DFT results

Crystal	Symmetry	System	Method	Remark	Result	experiment
Ru5AuGa6	Immm	neutral Vac_Ga (next to 1 Au, 6 Ga and 7 Ru), 24-atom cell	HSE06	-	density of states within about 0.4 eV of the Fermi energy 0.440 states/eV per atom	-
Sc5Ru4Rh	P4/mmm	-	r2SCAN+SOC	-	density of states within about 0.2 eV of the Fermi energy 0.693 states/eV per atom	-
ordered In0.2Ga0.8As	Cm	neutral Vac_As (site 3 of 5), 30-atom cell	optB88-vdW	doubtful	net μ_spin per cell 0.320 μ_B; largest local spin magnetic moment μ_spin 0.054 μ_B	-
Zn2Si2PSb3	C2	-	PBEsol	-	isotropic aggregate VS 2.707 km s⁻¹; Debye temperature from elastic constants 307.5 K	-
(0 0 1) YAu2 surface	I4/mmm	17.9 Å film	LDA	doubtful: it includes the strain energy of another functional's geometry	surface energy per unit area 1.60 J/m²	-
(1 1 0) AgSnInSe3 surface	Cmcm	11.3 Å film	r²SCAN	-	CBM depth below vacuum 4.84 eV	-
Zn2GeSiAs4	I-4	-	WC	-	hole effective mass mh* harmonically averaged over directions 0.093 mₑ	-
NbCoAl	I4mm	Ta_Nb, 1 in 9	PET-OMat-S (machine-learned potential)	-	substitution energy 0.01 eV	-
Ga2Al2AsSb3	Pm	Pb_Ga (site 4 of 4), 1 in 8	HSE06	-	computed width of the largest electronic gap close to EF 0.263 eV; computed ε(lowest unoccupied) − ε(highest occupied) 0.000 eV	-
CaGa4O7	C2/c	C substituting for Ga (site 2 of 2), 1 in 8	HSE06	-	computed width of the largest electronic gap close to EF 2.544 eV; computed ε(lowest unoccupied) − ε(highest occupied) 1.296 eV; net μ_spin per cell 1 μ_B; largest local spin magnetic moment μ_spin 0.145 μ_B	-
RuH	Fm-3m	(110) surface, 8.4 Å film	PBEsol	-	work function φ 4.47 eV	-
ZrPdIn5	P4/mmm	-	HSE06	-	density of states within about 0.4 eV of the Fermi energy 0.374 states/eV per atom; G_Hill 23.84 GPa; E_VRH 65.21 GPa; elastic stiffness constant C11 118.7 GPa; elastic stiffness constant C12 50.98 GPa; elastic stiffness constant C13 69.65 GPa	-
(1 0 1) Cu2O surface	P4_32_12	10.5 Å film	vdW-DF2	doubtful: it includes the strain energy of another functional's geometry	surface energy per unit area 0.39 J/m²	-
HfTi3CrN4	Cm	-	PBEsol	-	formation energy from the elements -1.57 eV atom⁻¹	-
(0 0 1) RbSb surface	P2_12_12_1	19.1 Å film	sX-LDA	-	CBM depth below vacuum 1.59 eV	-
PtSe2	-	Cl substituting for Se in a sheet, 7.14% Cl	HSE06	-	computed width of the largest electronic gap close to EF 1.694 eV; computed ε(lowest unoccupied) − ε(highest occupied) 0.000 eV	-
TaIrAl	P-62m	neutral Ta_Al, 27-atom cell, from the pure elements	PET-MAD-S 1.6 (machine-learned potential)	-	ΔEf 1.33 eV	-
ordered W0.5Mo0.5O3	Pm	ultrathin sheet, 1 layer	LAK	-	computed VBM–CBM gap 1.60 eV	-
(11-20) BaNbRhO6 surface	P312	10.5 Å film	LDA	doubtful: it includes the strain energy of another functional's geometry	surface energy per unit area 0.81 J/m²	-
CuRhSiS4	Imma	Ir substituting for Rh, 1 in 4	BLYP	doubtful: it includes the strain energy of another functional's geometry	substitution energy 0.28 eV	-
PdAuSb2	P-3m1	-	LDA+SOC	-	formation energy from the elements -0.26 eV atom⁻¹	-
(1 0 0) Au9Sn surface	C2/m	14.0 Å film	LDA	-	work function φ 5.06 eV	-
(0 1 0) Sc2Se3 surface	P2_1/m	3.8 Å film	r2SCAN+D3(BJ)-ATM	-	computed minimum vertical band gap 2.162 eV	bulk Sc2Se3 (Fddd): band gap 2.13 eV
Ti7FeCo5	Cm	-	SevenNet-0 (machine-learned potential)	-	G_Hill 25.13 GPa; E_VRH 71.49 GPa; highest phonon frequency at q = 0 for the cell used in the calculation 281.3 cm^-1; ΔE_mix vs. R-3m Ti7Co6 and R-3m Ti7Fe6 -3.221 meV per atom; Poisson's ratio (Voigt–Reuss–Hill average) 0.422; polycrystalline longitudinal sound velocity 5.366 km s⁻¹	-
TlSnCl3	R3c	neutral Sn_Tl, 30-atom cell	r²SCAN	-	net μ_spin per cell 1 μ_B; largest local spin magnetic moment μ_spin 0.322 μ_B	-
ZrAuZn2	Fm-3m	-	PBEsol	-	bulk elastic modulus 136 GPa	-
(11-20) MgZnSSe surface	R3m	6.0 Å film	vdW-DF-cx	-	CBM depth below vacuum 3.11 eV	-
Cd4ZnTe5	Cm	-	PBEsol	-	atomic volume 32.8 Å³ per atom	-
HgZn2S3	-	(11-20) film, about 8 Å thick (on the ordered crystal's own axes)	TASK	-	computed minimum vertical band gap 2.682 eV	-
Sr2PtI	-	(010) surface slab, about 9 Å thick (on the ordered crystal's own axes)	PBEsol	-	work function φ 2.51 eV	-
YAlO3	Pnma	(001) surface, 7.7 Å film	PBEsol	-	surface energy per unit area 1.61 J/m²	-
(1 0 0) PtPd5 surface	C2/m	4.5 Å film	PBEsol	-	density of states within about 0.2 eV of the Fermi energy 2.197 states/eV per atom	-